DFT results

BaPt2Sb [R-3m] by r2SCAN+rVV10 => volume 25.3 Å³ per atom
Ba2Pt3Zn5 [Ibam] by r2SCAN => volume 21.0 Å³ per atom